| formula | case | method | remark | core-level Ru 3d5/2 binding energy (from the Fermi level, calibrated to one measured line) [eV] | core-level Ru 3d5/2 binding-energy shift (relative to the substrate's own line) [eV] | initial-state part of the Ru 3d5/2 shift (relative to the substrate's own line) [eV] | final-state (screening) part of the Ru 3d5/2 shift (relative to the substrate's own line) [eV] |
|---|---|---|---|---|---|---|---|
| Ru(0001), with a quarter layer of O in hcp hollows (2×2) | surface Ru atom (bonded to O and 9 Ru, and to Cl of the adsorbate; 1.1 Å below the adsorbate-free surface's top heavy atom; one of 2 alike) beside intact adsorbed WOCl4, coverage 0.99 per nm² | r2SCAN ΔSCF on r2SCAN+rVV10 geometries | its lab check passed, but had no case like this; at best metastable, as a reacted form is lower | 280.14 | 0.14 | 0.19 | -0.05 |